Computed values

DFT-r2SCAN gives Y$_2$Ir [Pnma] a magnetic moment per atom of 0.0 μB/atom. DD-r²SCANH with spin-orbit coupling gives AgCd$_2$AlTe$_4$ [I$\bar{4}$2m] an offset of the lowest direct gap above the band gap computed with DD-r²SCANH of 0.00 eV. DFT-r2SCAN gives Y$_3$SiN$_2$(20$\bar{2}$1) surface [P6$_3$/mmc] a surface energy γ of 1.2 J/m^2. DFT-r2SCAN gives Ca$_7$SnV$_8$O$_{16}$(13$\bar{1}$) surface [C2] (remark: may be polar) a surface energy γ of 1.0 J/m^2. r²SCAN+rVV10 gives Cu₂HgSnTe₂Se₂ [C2] a crystal density of 6.63 g/cm^3, an E$_{compound}$ − E$_{competing}$ phases of 23 meV atom⁻¹, an energy of cohesion of 3.09 eV/atom and an electronic DOS g(E$_F$) of 0.01 per eV per atom. DFT-r2SCAN predicts that CrNi$_{27}$Si$_{26}$ [Pm$\bar{3}$m] (treated as non-magnetic) has a crystal density of 6.64 g/cm^3, an energy of cohesion of 4.89 eV/atom and an electronic DOS g(E$_F$) of 0.425 per eV per atom. DFT-r2SCAN gives the (211) surface of Ta2Cu [I4/mcm] a surface energy γ of 2.6 J/m^2. r²SCANh predicts that Zn26InS27 [F-43m] has a crystal density of 4.13 g/cm^3 and an E$_{compound}$ − E$_{competing}$ phases of 33 meV atom⁻¹. r²SCAN+rVV10 predicts that K$_3$NbTe$_4$ [Pnma] has an E$_{form}$ of -1.0 eV/atom. DFT-r2SCAN predicts that Ti$_4$Cu$_2$In$_5$ [I4/mmm] has an E$_{form}$ of -0.1 eV/atom. r²SCAN+rVV10 gives KInO2 [R-3m] a crystal density of 5.40 g/cm^3, an E$_{compound}$ − E$_{competing}$ phases of -136 meV atom⁻¹ and an energy of cohesion of 4.20 eV/atom. DFT-r2SCAN gives MgPdZn(041) surface [Cmcm] a WF of 4.0 eV. DFT-r2SCAN predicts that OsSi$_{15}$C$_{16}$(001) surface [Cm] has a surface energy γ of 2.4 J/m^2. HSE06+D3 predicts that defect chalcopyrite ZnAl$_2$Te$_4$ has an E$_{form}$ of -0.5 eV/atom. a search for surface states (r²SCAN+rVV10) gives luzonite-type InGa$_3$As$_4$ a calculated extension of empty surface states into the gap from the conduction band edge of 0.00 eV, a calculated extent of occupied surface states into the band gap of 0.00 eV and a calculated total extent of surface states into the band gap of 0.00 eV. the study of adsorption in HSE06+D4 (starting from r²SCAN's structures) gives Cr$_8$O$_{21}$(012) surface [P$\bar{1}$] a ΔE_H* (HSE06+D4) of -1.22 eV. r²SCAN+rVV10 predicts that Y$_5$BiTe$_5$ [Cm] has a magnetic moment per atom of 0.0 μB/atom. HSE06+D3 gives Au$_2$SnSe$_2$S [Cmc2$_1$] a calculated bandgap of 0.4 eV. r²SCAN+rVV10 gives Ag$_2$BiCuSe$_4$(102) surface [I$\bar{4}$2m] a WF of 5.5 eV. DFT-r2SCAN gives LaPdPt$_3$B [P6/mmm] an E$_{form}$ of -0.9 eV/atom. r²SCAN+rVV10 predicts that HfSiO4 [I41/amd] has an effective mass of electrons of 2.31 m_0. DFT-r2SCAN predicts that Bi$_{15}$Sc$_{16}$NbO$_{48}$ [P1] has an E$_{form}$ of -2.6 eV/atom. DFT-r2SCAN gives Ti$_2$CuSi$_2$ [P4/mnc] a mean atomic volume of 14 Å^3/atom. DFT-r2SCAN gives InGa$_2$AlO$_6$(40$\bar{1}$) surface [Cm] a surface energy γ of 1.1 J/m^2.